{"formula": "sodium solute at the Σ9 (114)[1-10] coincidence-site-lattice symmetric tilt boundary in bcc molybdenum", "case": "one segregated atom for every 0.84 nm² of boundary", "xc": "r2SCAN", "remark": "not checked against measurements", "free-surface segregation energy from a substitutional site in bulk Mo (negative if bound) (solute left where the cleavage finds it) [eV]": -3.55}